TiNbMoP3 in R3 by PET-MAD-S 1.6 (machine-learned potential) → bulk modulus B0 164 GPa
sinoite (Si2N2O) by PBEsol → bulk modulus B0 125 GPa